Computed values

## Zn3NbN4 (space group P-43m)
r²SCAN results
magnetic moment: 0.12 μB/atom

## HfSiAs (space group P4/nmm)
r²SCAN results
magnetic moment: 0.00 μB/atom

## InSCl (space group R3m)
r2SCAN+rVV10 results
magnetic moment: 0.00 μB/atom

## ScPd5Al2 (space group I4/mmm)
r²SCAN results
magnetic moment: 0.00 μB/atom

## HfIrSn (space group F-43m)
r²SCAN results
magnetic moment: 0.00 μB/atom

## SrSnBi2 (space group P4/mmm)
r2SCAN+rVV10 results
magnetic moment: 0.00 μB/atom

## HfGe (space group Cmcm)
r²SCAN results
magnetic moment: 0.00 μB/atom

## RaAg2Tl (space group Pmma)
r²SCAN results
magnetic moment: 0.00 μB/atom